Formula & Symmetry & Case & Method & Remark & Result \\
\hline
Br2 I2 Li1 Y1 & P2/m, No. 10 & - & HSE06+D3 & - & formation energy referenced to the P2/m phases of LiYI4 and LiYBr4 2.990 meV atom⁻¹ \\
Pb4 S3 Se1 & P21/m, No. 11 & (001)-oriented surface, 11.9 Å slab & LDA & - & ionization potential 4.75 eV \\
BeZn3Se4 & I-42m & - & HSE06 & - & calculated widest DOS gap near the Fermi level EF 2.995 eV; calculated HOMO-LUMO gap 2.995 eV \\
Ho1 Na1 S2 & R-3m, No. 166 & - & HSE06 & not the ground state & magnetization M 1.00 μB per atom \\